Simulation summary

pristine W(110), dimethylbis(methylcyclopentadienyl)hafnium adsorbed on a full inhibitor layer of (dimethylamino)trimethylsilane (bound by SiMe3(NMe2) → SiC5H14N* + ½ H2; 2.0 per nm²), less one molecule per cell,, supercell area of 1.48 nm² | r²SCAN+rVV10 | shortest distance from the molecule's Hf to the surface's W 2.87 Å | shortest distance from the molecule's C to the surface's W 2.20 Å | height of the precursor's Hf above the undisturbed layer's top heavy atom -2.3 Å | net Bader charge of the adsorbed molecule -1.34 e